Cs1 Na2 Sb1 (R-3m) | r2SCAN | E_f: -0.55 eV/atom